Simulation summary

PBE0-D4//rev-vdW-DF2 predicts that the sublimation 1/2 Ti2(dmap)2(OiPr)6(s) → TiC14H33NO4(g) (molecular crystal, space group P-1, 2 formula units per primitive cell, hypothetical packing copied from the Zr analogue, an ordered model of a disordered crystal) (remark: the same calculation in rev-vdW-DF2 missed its lab check on differences between like compounds; the molecule's bonding changes as it leaves the crystal) has an electronic sublimation energy (no vibrational corrections) of 64.0 kJ mol⁻¹ and an enthalpy of sublimation at 298 K, estimated as the static sublimation energy minus 2RT of 59.1 kJ mol⁻¹. DD-r2SCAN predicts that vanadium substituting for Si paired with a H interstitial in 4H-SiC (on the quasi-cubic site of Si, net spin 1 μB at charge +1 and 2 μB at charge 0) (remark: such values missed their lab check) has a photoluminescence linewidth at 0 K for recombination of a conduction-band electron with the defect in charge state +1 of 0.35 eV and a photoluminescence linewidth at 0 K for recombination of a valence-band hole with the defect in charge state 0 of 0.33 eV.